According to r2SCAN+rVV10, an anatase cell of 16 TiO2 units with 2 of its O sites occupied by N and 1 left vacant (min-energy config. found, stress = 0, SG Pm) (remark: not checked against measurements) has a mean bond length of Ti of 1.937 Å, a shortest bond of Ti of 1.802 Å, an effective coordination number of Ti of 5.7, a largest displacement of Ti from its ideal site of 0.25 Å, a largest displacement of O from its ideal site of 1.80 Å and a largest displacement of N from its ideal site of 0.24 Å.
According to r2SCAN+rVV10, the rutile polymorph of TiO2 ((100) film at -0.5% biaxial strain, space group Pnnm) (remark: not checked against measurements) has a mean bond length of Ti of 1.951 Å, a shortest bond of Ti of 1.941 Å, an effective coordination number of Ti of 6, a largest displacement of Ti from its ideal site of 0.00 Å and a largest displacement of O from its ideal site of 0.02 Å.
At the r2SCAN+rVV10 level, the α-PbO2-type polymorph of TiO2 with 2 Sc-for-Ti and 2 Cl-for-O substitutions in 8 f.u. (most stable configuration found, cell and ions fully relaxed, P-1 symmetry) (remark: not checked against measurements; the α-PbO2-type cell is partly reconstructed; the α-PbO2-type cell's phonons weren't tested) shows a mean bond length of Ti of 1.909 Å, an effective coordination number of Ti of 4.8, a mean bond length of Sc of 2.118 Å and an effective coordination number of Sc of 4.9.
According to r2SCAN+rVV10, anatase TiO2 co-doped with 1 Sr on Ti and 2 F on O sites per 8 formula units (most stable configuration found, cell and ions fully relaxed, P-42m symmetry) (remark: not checked against measurements) has a mean bond length of Ti of 1.922 Å, a shortest bond of Ti of 1.821 Å, an effective coordination number of Ti of 5.6, a largest displacement of Ti from its ideal site of 0.28 Å, a mean bond length of Sr of 2.483 Å and a shortest bond of Sr of 2.476 Å.
At the r2SCAN+rVV10 level, a coherent rutile TiO2/GeO2 multilayer with periodic (110) stacking (3 and 1 cation planes in turn, stress-free, space group Pmmm) (remark: not checked against measurements) shows a mean bond length of Ti of 1.945 Å, a shortest bond of Ti of 1.930 Å, an effective coordination number of Ti of 6, a largest displacement of Ti from its ideal site of 0.04 Å, a mean bond length of Ge of 1.917 Å and a shortest bond of Ge of 1.898 Å.
At the r2SCAN+rVV10 level, the rutile polymorph of TiO2 ((110) film clamped to the lattice of MoO2, space group Imma) (remark: not checked against measurements) shows a mean bond length of Ti of 1.918 Å, a shortest bond of Ti of 1.814 Å, an effective coordination number of Ti of 5.4, a largest displacement of Ti from its ideal site of 0.25 Å and a largest displacement of O from its ideal site of 0.03 Å.
According to r2SCAN+rVV10, an α-PbO2-type TiO2 supercell (8 formula units) containing 1 Ba on the Ti sublattice and 1 oxygen vacancy (lowest in energy of the arrangements tried, cell shape and volume relaxed, space group P1) (remark: not checked against measurements; the α-PbO2-type cell is probably only metastable; the α-PbO2-type cell is partly reconstructed; the α-PbO2-type cell's phonons weren't tested) has a mean bond length of Ti of 1.922 Å, an effective coordination number of Ti of 5, a mean bond length of Ba of 2.657 Å and an effective coordination number of Ba of 8.3.
At the r2SCAN+rVV10 level, an α-PbO2-type TiO2 supercell (12 formula units) containing 2 Dy on the Ti sublattice and 1 oxygen vacancy (lowest in energy of the arrangements tried, cell shape and volume relaxed, space group P1) (remark: not checked against measurements; the α-PbO2-type cell is partly reconstructed; the α-PbO2-type cell's phonons weren't tested) shows a mean bond length of Ti of 1.919 Å, an effective coordination number of Ti of 5.1, a mean bond length of Dy of 2.264 Å and an effective coordination number of Dy of 6.3.
According to r2SCAN+rVV10, anatase TiO2 with 1 Hf for Ti in 8 formula units (stress-free, space group P-42m) (remark: not checked against measurements) has a mean bond length of Ti of 1.949 Å, a shortest bond of Ti of 1.900 Å, an effective coordination number of Ti of 5.9, a largest displacement of Ti from its ideal site of 0.07 Å, a mean bond length of Hf of 2.047 Å and a shortest bond of Hf of 2.026 Å.